Calculated properties

Formula	Space group	experiment	Method	ΔE<sub>f</sub> [eV/atom]
Ni2SiO4	Pnma	formation enthalpy -1405.2 kJ/mol, or -2.0806 eV/atom (olivine, 298.15 K)	r2SCAN+U	-2.05
SiP2O7	P63/m	-	r2SCAN+rVV10	-2.54